Calculated properties

Crystal; System; Functional; Remark; 70 eV total electron ionisation (EI) cross-section [Å²]; 100 eV total electron ionisation (EI) cross-section [Å²]; 200 eV total electron ionisation (EI) cross-section [Å²]; 500 eV total electron ionisation (EI) cross-section [Å²]; 1000 eV total electron ionisation (EI) cross-section [Å²]
gaseous SiMeBr2; name: dibromo(methyl)silicon; binary-encounter-Bethe (BEB) theory on G0W0 levels//ωB97X-D3(BJ); not checked against measurements; 15.1; 14.0; 10.5; 5.84; 3.47
gaseous WHCl; name: chlorohydridotungsten; binary-encounter-Bethe (BEB) theory on G0W0 levels//ωB97X-D3(BJ); not checked against measurements; 10.5; 9.86; 7.52; 4.30; 2.57
gaseous SnH3(hmds); name: (bis(trimethylsilyl)amido)trihydridotin; binary-encounter-Bethe (BEB) theory on G0W0 levels//ωB97X-D3(BJ); not checked against measurements; 33.7; 32.1; 24.6; 14.0; 8.38
gaseous Zn(SMe)2; name: bis(methanethiolato)zinc; binary-encounter-Bethe (BEB) theory on G0W0 levels//ωB97X-D3(BJ); not checked against measurements; 17.4; 16.7; 13.2; 7.88; 4.87
gaseous S(NH2)2; name: diamidosulfur; binary-encounter-Bethe (BEB) theory on G0W0 levels//ωB97X-D3(BJ); not checked against measurements; 9.56; 9.22; 7.24; 4.21; 2.54
gaseous GeMe3(acac); name: (acetylacetonato)trimethylgermane; binary-encounter-Bethe (BEB) theory on G0W0 levels//ωB97X-D3(BJ); not checked against measurements; 29.4; 28.6; 22.7; 13.3; 8.08
gaseous GeCl2(NMe2); name: dichloro(dimethylamido)germanium; binary-encounter-Bethe (BEB) theory on G0W0 levels//ωB97X-D3(BJ); not checked against measurements; 18.7; 17.9; 13.8; 7.92; 4.75
gaseous TiCl3(NH3); name: amminetrichlorotitanium; binary-encounter-Bethe (BEB) theory on G0W0 levels//ωB97X-D3(BJ); not checked against measurements; 17.4; 16.8; 13.1; 7.64; 4.61
gaseous InH2(NHtBu); name: (tert-butylamido)dihydridoindium; binary-encounter-Bethe (BEB) theory on G0W0 levels//ωB97X-D3(BJ); not checked against measurements; 19.7; 19.2; 15.3; 9.11; 5.57
gaseous ZnMe(nPr); name: methyl(propyl)zinc; binary-encounter-Bethe (BEB) theory on G0W0 levels//ωB97X-D3(BJ); not checked against measurements; 15.4; 15.1; 12.4; 7.61; 4.75
gaseous SeMe(iPr); name: isopropyl(methyl)selenium; binary-encounter-Bethe (BEB) theory on G0W0 levels//ωB97X-D3(BJ); not checked against measurements; 17.0; 16.1; 12.4; 7.04; 4.22
gaseous WHCl4; name: tetrachlorohydridotungsten; binary-encounter-Bethe (BEB) theory on G0W0 levels//ωB97X-D3(BJ); not checked against measurements; 19.1; 18.2; 14.1; 8.08; 4.85
gaseous Si(OMe)3(dmae); name: (2-dimethylaminoethoxy)trimethoxysilane; binary-encounter-Bethe (BEB) theory on G0W0 levels//ωB97X-D3(BJ); not checked against measurements; 32.9; 32.6; 26.4; 15.8; 9.63
gaseous GaMe2(OMe); name: methoxodimethylgallium; binary-encounter-Bethe (BEB) theory on G0W0 levels//ωB97X-D3(BJ); not checked against measurements; 14.4; 14.2; 11.6; 7.13; 4.44
gaseous BCl(NEt2); name: chloro(diethylamido)boron; binary-encounter-Bethe (BEB) theory on G0W0 levels//ωB97X-D3(BJ); not checked against measurements; 19.2; 18.6; 14.6; 8.45; 5.10
gaseous LaCl2(NHtBu); name: (tert-butylamido)dichlorolanthanum; binary-encounter-Bethe (BEB) theory on Hartree-Fock orbitals with an ωB97M-V threshold; not checked against measurements; 23.9; 23.1; 18.2; 10.6; 6.36
gaseous CuH; name: copper monohydride; binary-encounter-Bethe (BEB) theory on G0W0 levels//ωB97X-D3(BJ); not checked against measurements; 4.26; 4.49; 4.30; 3.12; 2.10
gaseous SiCl2(OH); name: dichloro(hydroxo)silicon; binary-encounter-Bethe (BEB) theory on G0W0 levels//ωB97X-D3(BJ); not checked against measurements; 11.4; 11.1; 8.69; 5.04; 3.04
gaseous SbH2(OMe); name: dihydrido(methoxo)antimony; binary-encounter-Bethe (BEB) theory on G0W0 levels//ωB97X-D3(BJ); not checked against measurements; 10.3; 9.81; 7.61; 4.40; 2.65
gaseous TaF2; name: tantalum difluoride; binary-encounter-Bethe (BEB) theory on G0W0 levels//ωB97X-D3(BJ); "not checked against measurements; a ground state's spin is unsure"; 7.59; 7.61; 6.43; 4.02; 2.51
gaseous Ga(OSiH3); name: (siloxo)gallium; binary-encounter-Bethe (BEB) theory on G0W0 levels//ωB97X-D3(BJ); not checked against measurements; 9.19; 8.94; 7.25; 4.47; 2.81
gaseous BBr3(PMe3); name: tribromo(trimethylphosphine)boron; binary-encounter-Bethe (BEB) theory on G0W0 levels//ωB97X-D3(BJ); not checked against measurements; 28.6; 26.8; 20.2; 11.4; 6.77
gaseous S(NHMe)(NEtMe); name: (ethylmethylamido)(methylamido)sulfur; binary-encounter-Bethe (BEB) theory on Hartree-Fock orbitals with an ωB97M-V threshold; not checked against measurements; 18.7; 18.2; 14.4; 8.45; 5.11
gaseous Ti(NHMe)(OMe)3; name: trimethoxo(methylamido)titanium; binary-encounter-Bethe (BEB) theory on G0W0 levels//ωB97X-D3(BJ); not checked against measurements; 24.5; 24.3; 19.9; 12.0; 7.31
gaseous CoCl2(thf); name: dichloro(tetrahydrofuran)cobalt; binary-encounter-Bethe (BEB) theory on G0W0 levels//ωB97X-D3(BJ); not checked against measurements; 21.5; 21.4; 17.7; 10.9; 6.71
gaseous HfCpCl3; name: trichloro(cyclopentadienyl)hafnium; binary-encounter-Bethe (BEB) theory on G0W0 levels//ωB97X-D3(BJ); not checked against measurements; 25.7; 24.7; 19.2; 11.1; 6.70
gaseous SiCl3(NEt2); name: trichloro(diethylamino)silane; binary-encounter-Bethe (BEB) theory on G0W0 levels//ωB97X-D3(BJ); not checked against measurements; 26.5; 25.6; 20.0; 11.5; 6.93
gaseous Sn(acac)2; name: bis(acetylacetonato)tin; binary-encounter-Bethe (BEB) theory on G0W0 levels//ωB97X-D3(BJ); not checked against measurements; 35.9; 35.2; 28.3; 16.8; 10.2
gaseous SiH2(OMe); name: dihydrido(methoxo)silicon; binary-encounter-Bethe (BEB) theory on G0W0 levels//ωB97X-D3(BJ); not checked against measurements; 8.82; 8.54; 6.73; 3.93; 2.37
gaseous SnClBr; name: bromochlorotin; binary-encounter-Bethe (BEB) theory on G0W0 levels//ωB97X-D3(BJ); not checked against measurements; 12.2; 11.2; 8.23; 4.53; 2.68
gaseous FeCl2(CO)3; name: tricarbonyldichloroiron; binary-encounter-Bethe (BEB) theory on G0W0 levels//ωB97X-D3(BJ); "not checked against measurements; a ground state's spin is unsure"; 18.7; 18.8; 15.8; 9.78; 6.08
gaseous BMe2(acac); name: (acetylacetonato)dimethylborane; binary-encounter-Bethe (BEB) theory on G0W0 levels//ωB97X-D3(BJ); not checked against measurements; 23.9; 23.5; 18.8; 11.2; 6.78